DFT results

compound & case & functional & remark & intensity-weighted mean harmonic frequency [1/cm] \\
\hline
alpha-cristobalite SiO2 (101) surface carrying 4.9 × 10¹⁴ single silanols/cm² & band of the Si-O stretch of OH bonded to Si (mixed with the bend of OH bonded to Si; motion of the slab's own bonds; the lower in wavenumber of 2 such; 3 modes per cell) at the reacting site before the step O-HfCl3* + glycol → O-HfCl2(OCH2CH2OH)* + HCl (earlier: HfCl4 binds at O-H and loses Cl as HCl), 1.6 nm² surface cell & rev-vdW-DF2 & such values missed their lab check in r2SCAN+rVV10 & 894 \\